DFT results

the Σ19 (331)[1-10] symmetric tilt grain boundary in fcc Ir, pulled along its normal at 0 K with the lateral lattice held, 28-site bicrystal 2.7 Å across at its narrowest with boundaries 13 Å apart; RPBE (remark: not checked against measurements); change in the ideal tensile strength from the perfect crystal's (that being pulled the same way in its smallest cell) -27.5 %